DFT results

[DD-PBE0 on HSE06 geometries] 4H-SiC (space group P63mc), Al on Si's site next to interstitial C, 4H polytype, charge 0, spin 1/2, on the quasi-cubic site of Si, about Cs symmetry, nucleus: Si with 4 C at 1.85 to 1.90 Å, 4.54 Å from the atom with the most spin, mean of 2 alike: net spin on the atom (in its Voronoi cell) = 0.005 electrons
[DD-PBE0 on HSE06 geometries] silicon, Se–vacancy pair, charge +1, spin 1/2, about Cs symmetry, nucleus: Si with 4 Si at 2.35 to 2.36 Å, 5.92 Å from the atom with the most spin, mean of 2 alike: net spin on the atom (in its Voronoi cell) = 0.016 electrons